First-principles data

We ran r2SCAN on interstitial H in amorphous In-Ga-Zn-O with an In:Ga:Zn atomic ratio of 2:1:3 (model 4 (162 atoms/cell), Fermi level at EC, reservoir ½H2) (remark: a learned potential made the glass; not checked against measurements) and found that its minimum formation energy among the sites for charge +1 is -1.44 eV and its most-stable-site formation energy (charge -1, only hydridic H counted at -1) is 0.96 eV.

When oxygen vacancy in amorphous In–Ga–Zn–O (In:Ga:Zn = 1:2:1) (model 1 (171 atoms/cell), Fermi level at EC, reservoir ½O2) is calculated with DD-PBE0 (remark: a learned potential made the glass; not checked against measurements), the minimum formation energy among the sites for charge +2 is 3.30 eV and the minimum formation energy among the sites for charge 0 is 2.75 eV.

We ran r2SCAN on an O vacancy in amorphous InGaZnO4 of low density (5.53 g/cm³) (168-atom sample no. 4, Fermi level at the conduction band minimum, against ½O2) (remark: a learned potential made the glass; not checked against measurements) and found that its minimum formation energy among the sites for charge 0 is 2.45 eV.

We ran r2SCAN on interstitial H in amorphous Ga-Zn-O with an Ga/Zn atomic ratio of 1/1 (model 4 (162 atoms/cell), Fermi level at EC, reservoir ½H2) (remark: a learned potential made the glass; not checked against measurements; includes a lasting rearrangement of the glass) and found that its formation energy of a hydroxyl with two nearby trapped electrons at the most stable site in charge state -1 is 0.38 eV.

We ran HSE06 (relaxed in HSE06) on interstitial H in amorphous In2O3 (180-atom sample no. 5, Fermi level at the conduction band minimum, against ½H2) (remark: a learned potential made the glass; not checked against measurements) and found that its minimum formation energy among the sites for charge +1 is -1.60 eV, its most-stable-site formation energy (charge -1, only hydridic H counted at -1) is 1.09 eV and its formation energy of a hydroxyl with two nearby trapped electrons at the most stable site in charge state -1 is 0.26 eV.

We ran DD-PBE0 on interstitial H in amorphous Ga-Zn-O with an Ga/Zn atomic ratio of 1/2 (model 7 (156 atoms/cell), Fermi level at EC, reservoir ½H2) (remark: a learned potential made the glass; not checked against measurements) and found that its minimum formation energy among the sites for charge +1 is -0.44 eV and its most-stable-site formation energy (charge -1, only hydridic H counted at -1) is -0.41 eV.

When interstitial H in amorphous In-Zn-O with an In/Zn atomic ratio of 1/3 (model 1 (153 atoms/cell), Fermi level at EC, reservoir ½H2) is calculated with r2SCAN (remark: a learned potential made the glass; not checked against measurements; the trap may ionise in a larger cell; includes a lasting rearrangement of the glass), the formation energy of a hydroxyl with two nearby trapped electrons at the most stable site in charge state -1 is 0.13 eV.

When missing oxygen atom in amorphous Ga-Zn oxide with an Ga-to-Zn atomic ratio of 5:1 (mean over samples, EF = E_CBM, vs. ½O2) is calculated with HSE06 (relaxed in HSE06) (remark: a learned potential made the glass; not checked against measurements), the minimum formation energy among the sites for charge +2 is 3.51 eV and the minimum formation energy among the sites for charge 0 is 2.75 eV.

We ran HISS on amorphous Ga2O3 with an O vacancy (model 6 (180 atoms/cell), Fermi level at EC, reservoir ½O2) (remark: a learned potential made the glass; not checked against measurements; corrected for the glass's own relaxation) and found that its minimum formation energy among the sites for charge +2 is 4.61 eV.

We ran HSE06 (relaxed in HSE06) on interstitial H in amorphous In-Ga oxide (In:Ga = 1:1) (180-atom sample no. 8, Fermi level at the conduction band minimum, against ½H2) (remark: a learned potential made the glass; not checked against measurements) and found that its minimum formation energy among the sites for charge +1 is -1.05 eV, its most-stable-site formation energy (charge -1, only hydridic H counted at -1) is 1.07 eV and its formation energy of a hydroxyl with two nearby trapped electrons at the most stable site in charge state -1 is 0.84 eV.

We ran DD-PBE0 on interstitial H in amorphous In-Ga-Zn oxide (In:Ga:Zn = 3:1:1) (168-atom sample no. 6, Fermi level at the conduction band minimum, against ½H2) (remark: a learned potential made the glass; not checked against measurements) and found that its minimum formation energy among the sites for charge +1 is -0.89 eV, its most-stable-site formation energy (charge -1, only hydridic H counted at -1) is 0.75 eV and its formation energy of a hydroxyl with two nearby trapped electrons at the most stable site in charge state -1 is -0.32 eV.

When oxygen vacancy in amorphous In–Ga–Zn–O (In:Ga:Zn = 5:1:6) (model 6 (162 atoms/cell), Fermi level at EC, reservoir ½O2) is calculated with HISS (remark: a learned potential made the glass; not checked against measurements), the minimum formation energy among the sites for charge +2 is 3.16 eV and the minimum formation energy among the sites for charge 0 is 2.79 eV.

We ran r2SCAN on interstitial H in amorphous In-Ga-Zn-O with an In:Ga:Zn atomic ratio of 1:1:4 (model 5 (156 atoms/cell), Fermi level at EC, reservoir ½H2) (remark: a learned potential made the glass; not checked against measurements; includes a lasting rearrangement of the glass) and found that its formation energy of a hydroxyl with two nearby trapped electrons at the most stable site in charge state -1 is 0.40 eV.

We ran HISS on missing oxygen atom in amorphous Ga-Zn oxide with an Ga-to-Zn atomic ratio of 2:1 (mean over samples, EF = E_CBM, vs. ½O2) (remark: a learned potential made the glass; not checked against measurements) and found that its minimum formation energy among the sites for charge +2 is 4.29 eV and its minimum formation energy among the sites for charge 0 is 3.17 eV.

We ran r2SCAN on interstitial H in amorphous In-Ga-Zn-O with an In:Ga:Zn atomic ratio of 1:1:2 (model 7 (162 atoms/cell), Fermi level at EC, reservoir ½H2) (remark: a learned potential made the glass; not checked against measurements; corrected for the glass's own relaxation) and found that its minimum formation energy among the sites for charge +1 is -1.16 eV.

When oxygen vacancy in amorphous In–Ga–Zn–O (In:Ga:Zn = 4:2:3) (model 3 (168 atoms/cell), Fermi level at EC, reservoir ½O2) is calculated with HISS (remark: a learned potential made the glass; not checked against measurements; corrected for the glass's own relaxation), the minimum formation energy among the sites for charge +2 is 2.59 eV.

When missing oxygen atom in amorphous In-Ga oxide with an In-to-Ga atomic ratio of 1:2 (model 5 (180 atoms/cell), Fermi level at EC, reservoir ½O2) is calculated with HISS (remark: a learned potential made the glass; not checked against measurements), the minimum formation energy among the sites for charge +2 is 3.44 eV and the minimum formation energy among the sites for charge 0 is 3.14 eV.

We ran r2SCAN on interstitial H in amorphous In-Ga-Zn-O with an In:Ga:Zn atomic ratio of 4:1:1 (model 4 (174 atoms/cell), Fermi level at EC, reservoir ½H2) (remark: a learned potential made the glass; not checked against measurements; the trap may ionise in a larger cell; includes a lasting rearrangement of the glass) and found that its formation energy of a hydroxyl with two nearby trapped electrons at the most stable site in charge state -1 is 0.45 eV.

When interstitial H in amorphous In-Zn-O with an In/Zn atomic ratio of 1/1 (model 1 (162 atoms/cell), Fermi level at EC, reservoir ½H2) is calculated with HSE06 (remark: a learned potential made the glass; not checked against measurements), the minimum formation energy among the sites for charge +1 is -1.23 eV and the most-stable-site formation energy (charge -1, only hydridic H counted at -1) is 0.94 eV.

When missing oxygen atom in amorphous In-Ga oxide with an In-to-Ga atomic ratio of 3:1 (mean over samples, EF = E_CBM, vs. ½O2) is calculated with HISS (remark: a learned potential made the glass; not checked against measurements), the minimum formation energy among the sites for charge +2 is 2.15 eV and the minimum formation energy among the sites for charge 0 is 2.64 eV.

When interstitial H in amorphous In-Ga-Zn oxide (In:Ga:Zn = 2:3:1) (174-atom sample no. 1, Fermi level at the conduction band minimum, against ½H2) is calculated with HSE06 (relaxed in HSE06) (remark: a learned potential made the glass; not checked against measurements; includes a lasting rearrangement of the glass), the formation energy of a hydroxyl with two nearby trapped electrons at the most stable site in charge state -1 is 0.40 eV.

We ran HSE06 (relaxed in HSE06) on interstitial H in amorphous In-Ga-Zn-O with an In:Ga:Zn atomic ratio of 1:3:2 (model 4 (168 atoms/cell), Fermi level at EC, reservoir ½H2) (remark: a learned potential made the glass; not checked against measurements) and found that its minimum formation energy among the sites for charge +1 is -0.70 eV, its most-stable-site formation energy (charge -1, only hydridic H counted at -1) is 0.46 eV and its formation energy of a hydroxyl with two nearby trapped electrons at the most stable site in charge state -1 is -0.32 eV.

When oxygen vacancy in amorphous In–Ga–Zn–O (In:Ga:Zn = 10:1:1) (mean over samples, EF = E_CBM, vs. ½O2) is calculated with HSE06 (relaxed in HSE06) (remark: a learned potential made the glass; not checked against measurements), the minimum formation energy among the sites for charge +2 is 1.21 eV and the minimum formation energy among the sites for charge 0 is 2.21 eV.

We ran r2SCAN on an O vacancy in amorphous In-Ga-Zn oxide (In:Ga:Zn = 1:3:6) (154-atom sample no. 4, Fermi level at the conduction band minimum, against ½O2) (remark: a learned potential made the glass; not checked against measurements) and found that its minimum formation energy among the sites for charge 0 is 2.79 eV.

When interstitial H in amorphous In-Ga-O with an In/Ga atomic ratio of 2/1 (model 2 (180 atoms/cell), Fermi level at EC, reservoir ½H2) is calculated with HSE06 (remark: a learned potential made the glass; not checked against measurements), the minimum formation energy among the sites for charge +1 is -1.08 eV and the most-stable-site formation energy (charge -1, only hydridic H counted at -1) is 1.12 eV.

We ran r2SCAN on interstitial H in amorphous In-Ga-Zn-O with an In:Ga:Zn atomic ratio of 2:1:1 (model 5 (171 atoms/cell), Fermi level at EC, reservoir ½H2) (remark: a learned potential made the glass; not checked against measurements; the trap may ionise in a larger cell; includes a lasting rearrangement of the glass) and found that its formation energy of a hydroxyl with two nearby trapped electrons at the most stable site in charge state -1 is 0.26 eV.

When oxygen vacancy in amorphous In–Ga–Zn–O (In:Ga:Zn = 1:4:1) (model 6 (174 atoms/cell), Fermi level at EC, reservoir ½O2) is calculated with HSE06 (relaxed in HSE06) (remark: a learned potential made the glass; not checked against measurements), the minimum formation energy among the sites for charge +2 is 3.38 eV and the minimum formation energy among the sites for charge 0 is 2.67 eV.

We ran HSE06 on interstitial H in amorphous In-Ga-Zn-O with an In:Ga:Zn atomic ratio of 3:2:1 (model 4 (174 atoms/cell), Fermi level at EC, reservoir ½H2) (remark: a learned potential made the glass; not checked against measurements) and found that its minimum formation energy among the sites for charge +1 is -1.31 eV, its most-stable-site formation energy (charge -1, only hydridic H counted at -1) is 0.81 eV and its formation energy of a hydroxyl with two nearby trapped electrons at the most stable site in charge state -1 is 0.22 eV.

When an O vacancy in amorphous Ga-Zn oxide (Ga:Zn = 1:5) (150-atom sample no. 1, Fermi level at the conduction band minimum, against ½O2) is calculated with HSE06 (remark: a learned potential made the glass; not checked against measurements), the minimum formation energy among the sites for charge 0 is 2.95 eV.

When an O vacancy in amorphous In-Ga-Zn oxide (In:Ga:Zn = 3:1:2) (mean over samples, Fermi level at the conduction band minimum, against ½O2) is calculated with HSE06 (relaxed in HSE06) (remark: a learned potential made the glass; not checked against measurements), the minimum formation energy among the sites for charge +2 is 1.56 eV and the minimum formation energy among the sites for charge 0 is 2.34 eV.